First-principles data

amorphous Ga-Zn oxide (Ga:Zn = 1:1), O atom (neighbours Ga at 1.83 Å (which has 4 O), Zn at 1.89 Å (4 O), Ga at 1.90 Å (5 O)), defect-free, quenched sample 4, 1 eV broadening, energy scale calibrated to ZnO's measured peak | LAK with a full core hole on r2SCAN geometries (remark: such values missed their lab check; a learned potential made the glass) | location of the 5th of 5 maxima in the O K-edge absorption cross-section 545.4 eV
amorphous indium-gallium oxide (2:1 In:Ga), O atom (neighbours In at 2.08 Å (which has 5 O), In at 2.13 Å (6 O), In at 2.27 Å (6 O), In at 2.47 Å (7 O)), melt-quench model no. 8, without defects, 1 eV smearing, energy calibration from the experimental ZnO peak position | r2SCAN with half a core hole (remark: such values missed their lab check; a learned potential made the glass) | location of the 5th of 5 maxima in the O K-edge absorption cross-section 546.9 eV
amorphous Ga-Zn oxide (Ga:Zn = 5:1), O atom (neighbours Ga at 1.83 Å (which has 4 O), Ga at 1.91 Å (4 O), Zn at 2.00 Å (5 O); 2.59 Å from the defect) at an O vacancy (charge 0; the missing O was bonded to 3 Ga; nearest metals Ga at 1.5 Å, Ga at 1.8 Å, Ga at 2.4 Å, Zn at 3.2 Å and Ga at 3.5 Å), 1 eV broadening, energy scale calibrated to ZnO's measured peak | LAK with a full core hole on r2SCAN geometries (remark: such values missed their lab check; a learned potential made the glass) | location of the 5th of 5 maxima in the O K-edge absorption cross-section 547.2 eV